crystal & system & functional & distance from the Ni atom to its nearest neighbour, Si (charge 0) [Å] & displacement of the Ni atom from the lattice site (charge 0) [Å] & distance from the Ni atom to its nearest neighbour, Si (charge -1) [Å] & displacement of the Ni atom from the lattice site (charge -1) [Å] & distance from the Ni atom to its nearest neighbour, Si (charge -2) [Å] & displacement of the Ni atom from the lattice site (charge -2) [Å] \\
\hline
zinc-blende GeSi & Ni on the Ge site & HSE06 & 2.21 & 0.21 & 2.21 & 0.16 & 2.17 & 0.08 \\